DFT results

r2SCAN meta-GGA run on ScIrPdGa (F-43m, cubic) finished: imaginary part of the dielectric constant due to interband transitions at 0.5 eV = 37, imaginary part of the dielectric constant due to interband transitions at 0.75 eV = 42, imaginary part of the dielectric constant due to interband transitions at 1 eV = 38, imaginary part of the dielectric constant due to interband transitions at 1.25 eV = 16, imaginary part of the dielectric constant due to interband transitions at 1.5 eV = 12, imaginary part of the dielectric constant due to interband transitions at 2 eV = 10
r2SCAN meta-GGA run on YAuIn (P-62m, hexagonal) finished: imaginary part of the dielectric constant due to interband transitions at 0.5 eV = 9.9, imaginary part of the dielectric constant due to interband transitions at 0.75 eV = 9.8, imaginary part of the dielectric constant due to interband transitions at 1 eV = 31, imaginary part of the dielectric constant due to interband transitions at 1.25 eV = 46, imaginary part of the dielectric constant due to interband transitions at 1.5 eV = 35, imaginary part of the dielectric constant due to interband transitions at 2 eV = 23
r2SCAN meta-GGA run on Ca2NiRhGe4 (Amm2, orthorhombic) finished: imaginary part of the dielectric constant due to interband transitions at 3 eV = 12, imaginary part of the dielectric constant due to interband transitions at 5 eV = 8.8
r2SCAN meta-GGA run on BaRh2GeAs (I4mm, tetragonal) finished: imaginary part of the dielectric constant due to interband transitions at 0.5 eV = 26, imaginary part of the dielectric constant due to interband transitions at 0.75 eV = 20, imaginary part of the dielectric constant due to interband transitions at 1 eV = 19, imaginary part of the dielectric constant due to interband transitions at 1.25 eV = 18, imaginary part of the dielectric constant due to interband transitions at 1.5 eV = 15, imaginary part of the dielectric constant due to interband transitions at 2 eV = 15
r2SCAN meta-GGA run on CeNi9Si2 (I4_1/amd, tetragonal) finished: imaginary part of the dielectric constant due to interband transitions at 3 eV = 11, imaginary part of the dielectric constant due to interband transitions at 5 eV = 5.9
r2SCAN meta-GGA run on ordered Ba0.5Ca0.5Sn (Cmcm, orthorhombic) finished: imaginary part of the dielectric constant due to interband transitions at 0.5 eV = 13, imaginary part of the dielectric constant due to interband transitions at 0.75 eV = 8.0, imaginary part of the dielectric constant due to interband transitions at 1 eV = 6.3, imaginary part of the dielectric constant due to interband transitions at 1.25 eV = 6.5, imaginary part of the dielectric constant due to interband transitions at 1.5 eV = 12, imaginary part of the dielectric constant due to interband transitions at 2 eV = 19
r2SCAN meta-GGA run on Sc3Rh2Ir (P-3m1, trigonal) finished: imaginary part of the dielectric constant due to interband transitions at 3 eV = 6.4, imaginary part of the dielectric constant due to interband transitions at 5 eV = 16
r2SCAN meta-GGA run on La2Ni3RhSb4 (P-4m2) finished: imaginary part of the dielectric constant due to interband transitions at 3 eV = 11, imaginary part of the dielectric constant due to interband transitions at 5 eV = 7.9
r2SCAN meta-GGA run on Sr2NiCu3Sn4 (P-4m2, tetragonal) finished: imaginary part of the dielectric constant due to interband transitions at 3 eV = 9.4, imaginary part of the dielectric constant due to interband transitions at 5 eV = 6.9
r2SCAN meta-GGA run on TiTaCrRu (P4mm) finished: imaginary part of the dielectric constant due to interband transitions at 3 eV = 27, imaginary part of the dielectric constant due to interband transitions at 5 eV = 15
r2SCAN meta-GGA run on Dy6Ni2Ga (Immm, orthorhombic) finished: imaginary part of the dielectric constant due to interband transitions at 0.5 eV = 61, imaginary part of the dielectric constant due to interband transitions at 0.75 eV = 48, imaginary part of the dielectric constant due to interband transitions at 1 eV = 39, imaginary part of the dielectric constant due to interband transitions at 1.25 eV = 32, imaginary part of the dielectric constant due to interband transitions at 1.5 eV = 27, imaginary part of the dielectric constant due to interband transitions at 2 eV = 20
r2SCAN meta-GGA run on La10Sn3P3 (P-62m, hexagonal) finished: imaginary part of the dielectric constant due to interband transitions at 3 eV = 12, imaginary part of the dielectric constant due to interband transitions at 5 eV = 7.9
r2SCAN meta-GGA run on HfZr2N3 (Immm, orthorhombic) finished: imaginary part of the dielectric constant due to interband transitions at 3 eV = 0.80, imaginary part of the dielectric constant due to interband transitions at 5 eV = 3.0
r2SCAN meta-GGA run on TaFeIrPt (Pmmm, orthorhombic) finished: imaginary part of the dielectric constant due to interband transitions at 0.5 eV = 20, imaginary part of the dielectric constant due to interband transitions at 0.75 eV = 20, imaginary part of the dielectric constant due to interband transitions at 1 eV = 21, imaginary part of the dielectric constant due to interband transitions at 1.25 eV = 21, imaginary part of the dielectric constant due to interband transitions at 1.5 eV = 26, imaginary part of the dielectric constant due to interband transitions at 2 eV = 34
r2SCAN meta-GGA run on CaAuInAl (Amm2, orthorhombic) finished: imaginary part of the dielectric constant due to interband transitions at 0.5 eV = 35, imaginary part of the dielectric constant due to interband transitions at 0.75 eV = 30, imaginary part of the dielectric constant due to interband transitions at 1 eV = 21, imaginary part of the dielectric constant due to interband transitions at 1.25 eV = 20, imaginary part of the dielectric constant due to interband transitions at 1.5 eV = 21, imaginary part of the dielectric constant due to interband transitions at 2 eV = 23
r2SCAN meta-GGA run on Hg4CdF12 (I4/mmm, tetragonal) finished: imaginary part of the dielectric constant due to interband transitions at 0.5 eV = 4.4, imaginary part of the dielectric constant due to interband transitions at 0.75 eV = 3.6, imaginary part of the dielectric constant due to interband transitions at 1 eV = 1.2, imaginary part of the dielectric constant due to interband transitions at 1.25 eV = 0.45, imaginary part of the dielectric constant due to interband transitions at 1.5 eV = 0.14, imaginary part of the dielectric constant due to interband transitions at 2 eV = 0.68
r2SCAN meta-GGA run on Zr8C5 (R-3m, rhombohedral) finished: imaginary part of the dielectric constant due to interband transitions at 0.5 eV = 56, imaginary part of the dielectric constant due to interband transitions at 0.75 eV = 34, imaginary part of the dielectric constant due to interband transitions at 1 eV = 27, imaginary part of the dielectric constant due to interband transitions at 1.25 eV = 21, imaginary part of the dielectric constant due to interband transitions at 1.5 eV = 15, imaginary part of the dielectric constant due to interband transitions at 2 eV = 14
r2SCAN meta-GGA run on Ba3Pd2Au3 (Cmcm, orthorhombic) finished: imaginary part of the dielectric constant due to interband transitions at 3 eV = 7.9, imaginary part of the dielectric constant due to interband transitions at 5 eV = 4.3
r2SCAN meta-GGA run on La6Mg5Al (Cmmm, orthorhombic) finished: imaginary part of the dielectric constant due to interband transitions at 3 eV = 10, imaginary part of the dielectric constant due to interband transitions at 5 eV = 3.7
r2SCAN meta-GGA run on LaPdGaN (P4/nmm, tetragonal) finished: imaginary part of the dielectric constant due to interband transitions at 0.5 eV = 16, imaginary part of the dielectric constant due to interband transitions at 0.75 eV = 10, imaginary part of the dielectric constant due to interband transitions at 1 eV = 8.7, imaginary part of the dielectric constant due to interband transitions at 1.25 eV = 9.7, imaginary part of the dielectric constant due to interband transitions at 1.5 eV = 8.4, imaginary part of the dielectric constant due to interband transitions at 2 eV = 4.9
r2SCAN meta-GGA run on TaVMn2Fe2Ge2 (P-4m2, tetragonal) finished: imaginary part of the dielectric constant due to interband transitions at 0.5 eV = 42, imaginary part of the dielectric constant due to interband transitions at 0.75 eV = 34, imaginary part of the dielectric constant due to interband transitions at 1 eV = 37, imaginary part of the dielectric constant due to interband transitions at 1.25 eV = 35, imaginary part of the dielectric constant due to interband transitions at 1.5 eV = 33, imaginary part of the dielectric constant due to interband transitions at 2 eV = 26
r2SCAN meta-GGA run on CuAg2Al6 (Immm, orthorhombic) finished: imaginary part of the dielectric constant due to interband transitions at 0.5 eV = 61, imaginary part of the dielectric constant due to interband transitions at 0.75 eV = 20, imaginary part of the dielectric constant due to interband transitions at 1 eV = 7.9, imaginary part of the dielectric constant due to interband transitions at 1.25 eV = 4.5, imaginary part of the dielectric constant due to interband transitions at 1.5 eV = 4.6, imaginary part of the dielectric constant due to interband transitions at 2 eV = 7.9
r2SCAN meta-GGA run on Y3ZnGa3Sn2 (P-62m, hexagonal) finished: imaginary part of the dielectric constant due to interband transitions at 0.5 eV = 22, imaginary part of the dielectric constant due to interband transitions at 0.75 eV = 22, imaginary part of the dielectric constant due to interband transitions at 1 eV = 41, imaginary part of the dielectric constant due to interband transitions at 1.25 eV = 39, imaginary part of the dielectric constant due to interband transitions at 1.5 eV = 41, imaginary part of the dielectric constant due to interband transitions at 2 eV = 27
r2SCAN meta-GGA run on FeRh4Zn2Ga (P4/mmm) finished: imaginary part of the dielectric constant due to interband transitions at 3 eV = 15, imaginary part of the dielectric constant due to interband transitions at 5 eV = 6.0